We ran RPBE//rev-vdW-DF2 on atomic Cl coadsorbed with a pre-existing O adlayer (13.7 atoms nm⁻²) on Si-terminated NbSi2(10-12) (1.53 nm² cell) (remark: the same calculation in rev-vdW-DF2 missed its lab check on clean surfaces; the surface itself rearranges; the layer rearranges into a lower form than its reference; the layer has a lower arrangement that the search missed; may include a further rebuilding of the surface) and found that its adsorption energy (negative values indicate binding) is -4.01 eV. When the dissociation step Al(CH3)2Cl(ad) → Al(CH3)Cl(ad) + CH3(ad) on Al/Sc-terminated Al3Sc(111) precovered with 10.3 × 10¹⁴ Sc atoms/cm² (1.16 nm² cell) is calculated with RPBE//rev-vdW-DF2 (remark: the barrier may be too high, as the path starts above the reactants' lowest state), the TS energy vs. gas-phase reactant is -1.32 eV. We ran rev-vdW-DF2 on the band of the antisymmetric W-F stretch of F bonded to Ru and W (the higher in wavenumber of 2 such; one mode per cell) at the reacting site after the step WF6 → WF5* + F* on adsorbate-free Ru(0001) (1.0 nm² cell) (remark: such values missed their lab check in r2SCAN+rVV10; the product may have lower forms) and found that its vibrational frequency in the harmonic approximation is 465 cm^-1. When V(Al) in theta-alumina (on the Al site with 4 O neighbours at a mean 1.77 Å, net spin 2 μB at charge -1 and 1 μB at charge -2, in a metastable form at charge -1) is calculated with HSE (remark: such barriers missed their lab check, and real ones can be far lower), the Marcus barrier for valence-band hole capture by the -2 charge state is 0.01 eV. When an extra Mo atom in amorphous TeO2 (charge +6, Fermi level at mid-gap, mean over cells' lowest sites) is calculated with DD-PBE0 on r2SCAN geometries (remark: not checked against measurements; a learned potential made the glass), the solution energy (atomic Mo reference) is -5.94 eV. When Rh(i) in monoclinic hafnium oxide (charge +2, spin 1/2, about Ci symmetry, nucleus: Hf with 7 O at 2.04 to 2.25 Å and 1 Rh at 2.57 Å, 2.57 Å from the atom with the most spin, mean of 2 alike) is calculated with PBEsol on HSE06 geometries, the Voronoi spin population of the atom is -0.002 electrons. When Cl on O's site next to Si on Zr's site in monoclinic ZrO2 (space group P21/c) (charge 0, spin 1/2, on the O site with 3 Zr at a mean 2.09 Å, about C1 symmetry, nucleus: Si with 5 O at 1.72 to 1.86 Å and 1 Cl at 2.35 Å, part of the defect, 4.67 Å from the atom with the most spin) is calculated with PBEsol on HSE06 geometries (remark: this charge is never the stable one), the Voronoi spin population of the atom is 0.000 electrons. When V_O near the Al2O3/InAs(001) interface (In-terminated InAs) (1.1 Å into the amorphous Al2O3 from interface 2, the lower cation-terminated (001) face of InAs against Al2O3, at a site bonded to 2 Al + 1 In) is calculated with r²SCAN (remark: one site in one model; not converged with the cell's size; a lower structure may be missing; the same calculation in HSE06 missed its lab check), the disproportionation energy U_eff for 2 D^q → D^(q+1) + D^(q−1), q = +1 is -0.69 eV. When O interstitial near the amorphous HfO2/amorphous InGaZnO4 interface (1.6 Å into the amorphous InGaZnO4 from interface 1, bonded to 1 In + 1 O + 1 Zn at charge 0, bonded to 1 Hf + 1 In + 1 Zn at charge -2, Fermi level at the VBM of amorphous InGaZnO4, against O2 molecules) is calculated with HSE (remark: one site in one model; not checked against measurements), the ΔEf, charge state 0 is 0.77 eV and the ΔEf, charge state -1 is 3.15 eV. When Si2H6* → SiH3SiH2* + H* on NiSi2(111), Si-terminated, 1.7 PF3 nm⁻² precoverage (1.15 nm² cell) is calculated with harmonic transition-state theory on RPBE//rev-vdW-DF2 (remark: an adsorbed state may be short-lived), the log10 of the reverse reaction rate per site in s⁻¹ at unit coverages and 300 °C is 0.4. We ran RPBE on rescaled r2SCAN geometries on brittle cleavage on a (100) plane containing an interstitial helium layer in Cu (copper) (space group Fm-3m) (3.92 He per nm² or 1 per 4 primitive cells of the plane, neutral cell, cut between atomic planes 1.79 Å apart) (remark: not checked against measurements) and found that its change in relaxed ideal work of fracture per He atom (energy at the new surface minus that in the bulk, negative if embrittling) is -4.08 eV, its relative change in relaxed W_sep vs. the pure crystal is -97.3 % and its relaxed cleavage energy (sum over both faces) is 0.068 J m-2. When the band of the rock of CH3 bonded to Al (2 modes per cell) at the reacting site after the step SiMe3* → SiMe2* + Me* (earlier: SiMe3(NMe2) dissociates at its bond to NMe2) on adsorbate-free Al(111) (1.1 nm² cell) is calculated with GGA-PBEsol (remark: such values missed their lab check in r2SCAN+rVV10; the product may have lower forms), the intensity-weighted centroid of the harmonic frequencies is 625 cm^-1.